Computed values

| Crystal | Space group | System | Method | Remark | Result |
|---|---|---|---|---|---|
| aqueous protolytic equilibrium [Mg(NH2OH)(H2O)5]²⁺ ⇄ [Mg(NH2OH)(OH)(H2O)4]⁺ + H⁺ | - | ligand, in any protonation state: hydroxylamine | PBE0-D3(BJ)/SMD//B3LYP-D4 with 12 explicit outer waters | the same calculation in ωB97M-V/SMD missed its lab check; the method's mean absolute error on like measurements is 2.2 log units | dissociation constant (pKa, 25 °C) 6.7 |
| H2 dissociation (H2* → 2 H*) on Mo(110) with 4.5 preadsorbed N(CH3)2 per nm² | - | supercell area of 1.12 nm² | optB88-vdW//rev-vdW-DF2 | the same calculation in rev-vdW-DF2 missed its lab check on clean surfaces' barriers; it may split as it lands; the layer rearranges into a higher form than its reference, and a lower one may exist; no saddle, as the path falls straight to the products | peak energy of the proposed reaction pathway with respect to the adsorbed reactant 0.11 eV |
| gaseous SiF3(OSiMe3) | - | name: trifluoro(trimethylsiloxy)silane | binary-encounter-Bethe (BEB) theory on Hartree-Fock orbitals with an ωB97M-V threshold | not checked against measurements | k_ion (Maxwellian electrons, kBT = 2 eV) 1.7e-16 m³/s; k_ion (Maxwellian electrons, kBT = 3 eV) 1.7e-15 m³/s; k_ion (Maxwellian electrons, kBT = 5 eV) 1.4e-14 m³/s; k_ion (Maxwellian electrons, kBT = 10 eV) 9.1e-14 m³/s |
| Si(100)-(2×1), with one H on each dimer atom | - | C atom (in C4H9O; bonded to 2 H, O and C) of reacted butanal (turned into C4H9O (with H from the slab, on Si)), coverage 0.85 per nm² | r²SCAN ΔSCF on r²SCAN+rVV10 geometries | other products may be lower | C 1s binding energy (referenced to the vacuum level of the adsorbate-free surface, calibrated to one measured line) 290.71 eV |
| Mo(CO)4(OH2)⁻ formation through loss of neutral CO in DEA to gaseous Mo(CO)5(OH2) | - | - | PBE0-D3(BJ)//ωB97X-D3(BJ) | not checked against measurements | thermodynamic energy threshold E_thr at 0 K 0.31 eV |
| oxygen vacancy in 2:1:2 amorphous In-Ga-Zn oxide (In:Ga:Zn cation ratio) | - | 161-atom supercell, sample 7 | r²SCAN | a learned potential made the glass; not checked against measurements | macroscopic migration barrier, highest saddle on the easiest long-range path minus deepest-site energy, q = +2 1.32 eV |
| gaseous IrCp(CO) | - | name: carbonyl(cyclopentadienyl)iridium | ωB97M-V//ωB97X-D3(BJ) | not checked against measurements | anion vertical detachment energy 1.76 eV |
| aqueous cleavage of the Al-F bond of AlF2(H2O)3-F by F⁻ | - | 3 extra explicit H2O, [etchant] = 1 M, incoming ligand coordinates to the metal first | ωB97M-V/SMD//B3LYP-D4 | this method missed its lab check | Gibbs energy change ΔG for forming the prereaction complex from the separated reactants at 25 °C -4.8 kJ/mol; relative Gibbs energy of TS1 (Al-F formation, 25 °C, separated reactants taken as zero) 24.0 kJ/mol; ΔG(INT) relative to isolated reactants (bond unbroken, new metal-bound group other than H₂O, T = 25 °C) -22.4 kJ/mol; G(TS2) − G(separated reactants) for the Al–F bond-breaking step at 25 °C 23.3 kJ/mol; relative Gibbs energy of the post-reaction complex (25 °C, separated reactants as zero) -3.6 kJ/mol |
| the gas-phase dissociation Zn(NEt2)2 → Zn(NEt2) + NEt2 | - | - | B2GP-PLYP-D3(BJ)//ωB97X-D3(BJ) | not checked against measurements | bond strength (BDE, 0 K) 3.17 eV |
| 4H-SiC | P63mc | Cu on Si's site, 4H polytype, charge -1, spin 1, on the hexagonal site of Si, about C3v symmetry, nucleus: C with 3 Si at 1.84 to 1.85 Å and 1 Cu at 2.02 Å, 2.02 Å from the atom with the most spin, mean of 3 alike | HSE | not fully relaxed | isotropic ¹³C hyperfine coupling constant 32.5 MHz; axial component b of the carbon-13 hyperfine tensor (A∥ = a + 2b) 14.6 MHz; N↑ − N↓ in the atom's Voronoi cell 0.321 electrons; atomic s spin population ρs (PAW sphere) 0.015 electrons; p-projected spin magnetization within the atom's PAW sphere 0.172 electrons |
| a-Ta2O5 with a surface OH coverage of 4.7 per nm² | - | reaction O-H* + MoOCl4 → O-MoOCl3* + HCl, A = 1.27 nm², P = 10 Pa | transition-state theory on rev-vdW-DF2//r²SCAN+rVV10 | this method missed its lab check on sticking probabilities; a lower path may exist; a proton moves first, over the path's highest saddle; one patch of a glass that a learned potential made; other bonds change too; the slab has a lower form | log10(k_rev/s⁻¹) at 250 °C 6.9; log10 of the reactive sticking coefficient at 250 °C 0.0 |
| a-In–Ga–Zn–O with cation ratio In:Ga:Zn = 1:3:6 | - | Zn atom (bonded to 4 O at 1.92 to 2.15 Å), melt-quench model no. 4, without defects | LAK on r²SCAN geometries | such values missed their lab check; a learned potential made the glass | QCC C_Q for Zn-67 25.5 MHz |
| reaction Al(N(CH3)2)* + H* → Al* + HN(CH3)2* on Al-terminated θ-CuAl2(001) | - | - | RPBE//rev-vdW-DF2 | the saddle is only one stage's, and another may be higher; DFT didn't follow the whole path | activation energy relative to the separately adsorbed reactants 1.02 eV |
| α-aluminium oxide | - | Zn on the Al site, charge +1, spin 1, about C3 symmetry, nucleus: Al with 6 O at 1.84 to 1.99 Å, 1.99 Å from the atom with the most spin | HSE | the isotropic part lacks core polarization | ²⁷Al isotropic hyperfine coupling constant -7.98 MHz; ²⁷Al dipolar hyperfine coupling b (A∥ = a_iso + 2b) 0.18 MHz |
| freestanding (111)-oriented ZrO2 thin film 5 cation layers thick, cut from the ferroelectric orthorhombic Pca2_1 phase | - | 3 adsorbed H2O per face in a 46 Å² cell, negative face given 1 H⁺ taken from the positive face, polar direction c | one-shot HSE06 on r²SCAN+rVV10 orbitals and geometries | not checked against measurements; sensitive to the arrangement of H; the k-mesh can miss a band edge | χ (bulk CBM, P⁺ surface) 0.96 eV; electron affinity of the P− face measured from the bulk EC 1.38 eV |
| Cu2O (dicopper oxide) | Pn-3m | F on the O site | G0W0 from r²SCAN + r²SCAN relaxation energies | spin-orbit coupling matters here, and is left out; may be too deep; a charge may not be stable; the carriers probably lie mostly on the host's atoms; not converged with the cell's size; not checked against measurements | (1+/0) charge transition level above the VBM -0.18 eV |
| zinc-blende boron monophosphide | - | In on the B site, charge state 0, defect concentration 1×10²⁰ cm⁻³, T = 300 K, within the RTA | PBEsol (partly with r²SCAN force constants) + T-matrix and Boltzmann transport | the same calculation in r2SCAN missed its lab check; from a small supercell, whose images affect the defect strongly | vibrational frequency below which modes carry 50% of the phonon heat flux 5.6 THz; phonon mean free path ℓ at which the normalised accumulated κ is 50% 110 nm |
| gas-phase reaction Sb(vinyl)3 → Sb(vinyl)2 + vinyl | - | - | a collision-limit estimate on CCSD(T)//PBE0-D3(BJ) | not checked against measurements | log₁₀ of the upper-bound high-pressure-limit rate coefficient in s⁻¹ at 200 °C -10.8; log₁₀ of the upper-bound high-pressure-limit rate coefficient in s⁻¹ at 300 °C -5.6; log₁₀ of the upper-bound high-pressure-limit rate coefficient in s⁻¹ at 400 °C -2.0 |
| the reaction MoH2* + H* → MoH* + H2* on Si-terminated hexagonal MoSi2(10-11) | - | - | optB88-vdW//rev-vdW-DF2 | the same calculation in rev-vdW-DF2 missed its lab check; the surface itself rearranges; an adsorbed atom has sunk below the surface; the saddle is only one stage's, and another may be higher; DFT didn't follow the whole path | activation energy relative to the separately adsorbed reactants 0.83 eV |
| SiH(NMe2)3 adsorbed on TiN(111), with a full layer of NH in the places of the next N | - | adsorbed as the whole molecule, 1.08 per square nanometre | r²SCAN+rVV10 | an idealized termination | adsorbate charge state from Bader charge analysis (net charge, electron gain negative) 0.00 e; ΔΦ 0.15 eV |
| amorphous In-Zn mixed oxide with a molar In-to-Zn ratio of 2:1 | - | In atom (bonded to 6 O; 2.26 Å from the defect) at an O vacancy (charge +2; the missing O was bonded to 3 In and 1 Zn; nearest metals Zn at 1.9 Å, In at 2.3 Å, In at 2.6 Å, In at 2.7 Å and In at 3.2 Å) | HSE06 on r²SCAN geometries | such values missed their lab check, which had only other elements; a learned potential made the glass | ¹¹⁵In quadrupolar coupling constant C_Q 262 MHz |
| Ru in place of one Ni atom 4.0 Å below the Ni/Si-terminated NiSi(111) surface | - | axes b < a < c | RPBE on rescaled rev-vdW-DF2 geometries | the same calculation in rev-vdW-DF2 missed its lab check on pure metals | Ru_Ni defect formation energy (μ_Ru from solid Ru, μ_Ni from ferromagnetic bulk Ni) 0.00 eV |
| amorphous Ga-Zn oxide (Ga:Zn = 1:1) | - | O atom (bonded to 2 Ga and 1 Zn; 3.29 Å from the defect) at interstitial H (charge -1; as H on metal; nearest metals Zn at 1.7 Å, Zn at 1.9 Å, Zn at 2.3 Å, Zn at 2.8 Å and Zn at 3.0 Å) | r²SCAN | such values missed their lab check; a learned potential made the glass; usually not the lowest form at this charge; includes a lasting rearrangement of the glass | ¹⁷O quadrupolar coupling constant C_Q 4.19 MHz; asymmetry ηQ of the quadrupole coupling tensor 0.61 |
| C-doped Rh(111) (one substitutional dopant, site 2.2 Å below the surface) | - | C moves off-site on relaxation | BEEF-vdW on rescaled rev-vdW-DF2 geometries | the same calculation in rev-vdW-DF2 missed its lab check on pure metals | ΔE_sub for C replacing Rh, with μ(C) = E(CH4, gas) − 2 E(H2, gas) and μ(Rh) = E(solid Rh) per atom 2.99 eV; segregation energy E_seg with respect to the same type of site at a depth of 4.3 Å (negative if this site is favoured) -0.63 eV |
| monoclinic hafnium dioxide | P2_1/c | Ti on the Hf site, ground-state configuration in each charge state | DD-r²SCAN | not checked against measurements | lowest eigenvalue of the elastic dipole tensor in charge state 0 (positive for lattice expansion) -10.3 eV; middle principal value of the elastic dipole tensor Pij at q = 0 (positive = expands the crystal) -6.8 eV; highest principal component of the elastic dipole tensor, P_max (charge state 0, positive for expansion of the host) -5.2 eV |
| melt-quenched amorphous InGaZnO4 (quench rate 3 K/ps) | - | O atom (neighbours In at 2.08 Å (which has 5 O), In at 2.12 Å (5 O), In at 2.17 Å (6 O); 2.54 Å from the defect) at an O vacancy holding two H (charge 0; as two H on metals; the missing O was bonded to 1 In, 1 Ga and 2 Zn; nearest metals Ga at 1.9 Å, Zn at 2.2 Å, In at 2.4 Å, Zn at 2.5 Å and Ga at 3.5 Å) | HSE06 on r²SCAN geometries | such values missed their lab check; a learned potential made the glass | ¹⁷O quadrupolar coupling constant C_Q 5.83 MHz; asymmetry ηQ of the quadrupole coupling tensor 0.18 |
| Ni(CH2CHCH)_ads → Ni_ads + CH2CHCH_ads step on the Al/Ni-terminated NiAl(110) surface | - | - | harmonic transition-state theory on rev-vdW-DF2 | this method missed its lab check on barriers | lg(k_fwd/s⁻¹) at 200 °C 3.6; lg(k_fwd/s⁻¹) at 300 °C 5.2; lg(k_fwd/s⁻¹) at 400 °C 6.4; base-10 logarithm of the per-site reverse rate constant in s⁻¹ at 300 °C and unit coverages 9.7 |
| dipolar dissociation (DD) channel e⁻ + GeCl2Br → Br⁻ + [GeCl2]⁺ + e⁻ (gas phase) | - | - | B2GP-PLYP-D3(BJ)//ωB97X-D3(BJ) | not checked against measurements | thermodynamic energy threshold E_thr at 0 K 8.24 eV |
| amorphous SiO2 with 4.1 OH per nm² | - | reaction O-H* + Al(iBu)3 → O-Al(iBu)2* + isobutane (Al(iBu)3 = triisobutylaluminium), 1.45 nm² cell, gas at 10 Pa | transition-state theory on HSE06-D3(BJ)//r²SCAN+rVV10 | r2SCAN+rVV10 missed its lab check on sticking probabilities; one patch of a glass that a learned potential made; the adsorbed and transition states count from slightly different forms of the surface; the reference surface relaxed to a lower form; the slab has a lower form | Arrhenius activation energy of the reaction from the adsorbed state at 250 °C 0.34 eV; log10 of the rate constant from the adsorbed state in s⁻¹ at 250 °C 8.4 |
| zinc-blende SiGe | - | interstitial He (He_{i}) diffusion, an ordered alloy, path: the lowest for long-range travel, charge 0 | r²SCAN | a rival form or path lies close; not checked against measurements | Em(ΔV/V0 = -1.5%, hydrostatic strain) 0.736 eV; Em(ΔV/V0 = +1.5%, hydrostatic strain) 0.697 eV; minimum hopping barrier among orientations at ε_biaxial = -2% in the (001) plane 0.746 eV; minimum hopping barrier among orientations at ε_biaxial = +2% in the (001) plane 0.679 eV; diffusion barrier for the most favourable orientation under uniaxial [110] loading, strain -1% 0.703 eV; diffusion barrier for the most favourable orientation under uniaxial [110] loading, strain +1% 0.688 eV |
| Ta5Ge3B | P6_3/mcm | geometry optimized at the r²SCAN level | r²SCAN+SOC + Boltzmann transport with a constant mean free path | the same calculation in r2SCAN missed its lab check; a component's sign depends on the scattering that is assumed | initial slope dρ_H/dB of the ordinary Hall resistivity for B ∥ a at 295 K (negative if electron-like) -2.99 ×10⁻¹⁰ m³/C; ordinary part of the weak-field Hall coefficient at 295 K for H//c (RH < 0 if electron-like) 0.651 ×10⁻¹⁰ m³/C; orientation-averaged normal Hall coefficient at 295 K (low field, negative for n-type conduction) -1.78 ×10⁻¹⁰ m³/C |
| AlN(0001) slab with a mixed top termination of 75% Al–NH2 and 25% Al–NH3 | - | F atom (in CHF2; bonded to C; accepting 2 H bonds from N; one of 2 alike) of reacted CF2 (turned into CHF2 (with H from the slab, on N)), surface concentration Γ = 1.00 nm⁻² | PBEsol ΔSCF on r²SCAN+rVV10 geometries | its lab check passed, but had no case like this; the slab has an unscreened polarization field; the slab's own field lowers the top's lines by roughly 0.55 eV against the substrate's; other products may be lower | F 1s binding energy (referenced to the vacuum level of the adsorbate-free surface, calibrated to one measured line) 690.36 eV |